Task: estimate the rSCAN result for TaNbW6Si6Ge2 (Fmm2, orthorhombic) (remark: doubtful: it includes the strain energy of another functional's geometry).
Answer: E_mix (ref. TaW3Si3Ge and NbW3Si3Ge, both Pmm2) -0.002 meV per atom